Computed values

formula & space group & theory & result \\
\hline
B$_{16}$Se$_{15}$S & Cm, No. 8 & HSE & calculated energy gap 2.72 eV \\
Sr$_2$ZnGe$_2$O$_7$ & P$\bar{4}$2$_1$m, No. 113 & r²SCAN & E$_f$ -2.39 eV atom⁻¹ \\
PbSn$_3$ & P$\bar{4}$m2, No. 115 & r2SCAN+rVV10 & E$_f$ 0.09 eV atom⁻¹ \\
Tm4As3Se & I4/mmm & r²SCAN & E$_f$ -1.88 eV atom⁻¹ \\
Cd$_3$In$_2$Se$_6$ & R3, No. 146 & r2SCAN+rVV10 & calculated density 5.46 g/cm³; E$_{compound}$ − E$_{competing}$ phases 21 meV per atom; cohesion energy 3.01 eV atom⁻¹ \\
Sr$_2$Ca$_3$Pb$_3$ & P6$_3$/mcm, No. 193 & r²SCAN & E$_f$ -0.64 eV atom⁻¹ \\
BaCa$_2$V$_2$O$_8$ & R$\bar{3}$, No. 148 & r²SCAN & magnetic moment per atom 0.00 μB/atom \\
MnRhGe & Pnma & r²SCAN & highest magnetic moment on any atom 3.90 μ_B; saturation magnetic polarisation J$_s$ 1.02 T; magnitude of the spin polarization at the Fermi level 3 %; FM stabilisation energy against the most favourable competing order 26 meV per magnetic atom \\